Calculated properties

Formula & Symmetry & System & Functional & Remark & Result \\
\hline
chalcopyrite MgSiN₂ & - & uniaxial strain ε = -0.8% along [001] & DFT-PBE & - & energy relative to the unstrained cell 0.187 meV/atom; uniaxial stress, positive in tension -0.645 GPa \\
BaTiO3 & Amm2 & +1.2% biaxial strain in the (001) plane & rigid-ion Morse (force field) & doubtful & energy relative to the unstrained cell 3.915 meV/atom; mean in-plane stress, positive in tension 3.990 GPa \\
WTe₂ & - & freestanding sheet, -1% in-plane biaxial strain & PET-OMAD-S (machine-learned potential) & - & energy relative to the unstrained cell 2.422 meV/atom; mean in-plane stress, positive in tension -1.139 N/m \\
brookite TiO₂ & Pbca & uniaxial strain ε = -0.5% along [010] & GFN1-xTB (tight binding) & - & energy relative to the unstrained cell 0.135 meV/atom; uniaxial stress, positive in tension -0.906 GPa \\